## PdPt8, (110) slab, approximately 12 Å thick, {100} in cubic notation, with ruthenium replacing the outermost platinum
r2SCAN results
D(E) averaged from about 0.2 eV below to about 0.2 eV above E_F: 1.306 states/eV per atom

## TiTa2SiC4 (space group P3m1, trigonal), (11-20)-oriented surface, 6.5 Å thick layer
r²SCAN+SOC results
D(E) averaged from about 0.2 eV below to about 0.2 eV above E_F: 0.338 states/eV per atom

## NiCo2Ta, (0001) slab, about 12 Å thick, orientation given in the ordered crystal's axes, with ruthenium in place of the outermost cobalt
r2SCAN results
D(E) averaged from about 0.2 eV below to about 0.2 eV above E_F: 1.025 states/eV per atom

## InNbTa (space group I4mm, tetragonal), (1 0 0)-oriented surface, 6.9 Å thick layer
HSE06 results
D(E) averaged from about 0.2 eV below to about 0.2 eV above E_F: 0.541 states/eV per atom

## γ′-trinickel aluminide (space group Pm-3m, cubic), (3 1 1)-oriented surface, 4.2 Å thick layer
HSEsol results
D(E) averaged from about 0.2 eV below to about 0.2 eV above E_F: 0.339 states/eV per atom
spin polarization ratio near the Fermi energy: -21.95 %
maximum local spin moment: 0.923 Bohr magnetons

## AlAuCa (space group P4/nmm, tetragonal), (1 0 0)-oriented surface, 6.4 Å thick layer
MS-B86bl results
D(E) averaged from about 0.2 eV below to about 0.2 eV above E_F: 0.681 states/eV per atom

## dicobalt boride (space group I4/mcm, tetragonal), (1 0 0)-oriented surface, 7.4 Å thick layer
HSE06 results
D(E) averaged from about 0.2 eV below to about 0.2 eV above E_F: 0.109 states/eV per atom
spin polarization ratio near the Fermi energy: 37.78 %
maximum local spin moment: 1.802 Bohr magnetons

## MnFe3CoNi (space group P4mm)
r2SCAN results
D(E) averaged from about 0.2 eV below to about 0.2 eV above E_F: 0.689 states/eV per atom
spin polarization ratio near the Fermi energy: -33.37 %
maximum local spin moment: 2.914 Bohr magnetons